crystal, space group, functional, smallest interatomic separation [Å]
ordered Mg0.4Hg0.4Zn0.2Te, #8, DFT-PBEsol, 2.630
Cd2As3I, #15, DFT-PBEsol, 2.426
ordered AlP0.75As0.25, #8, DFT-PBEsol, 2.360
Al5InN6, #12, DFT-PBEsol, 1.967
Ni3In2Bi2, #12, DFT-PBE, 2.687
ZrVNi4, #12, DFT-PBEsol, 2.430
ordered Zr0.5Ti0.5O2, #12, DFT-PBEsol, 1.819
NiAl3, #12, DFT-PBEsol, 2.550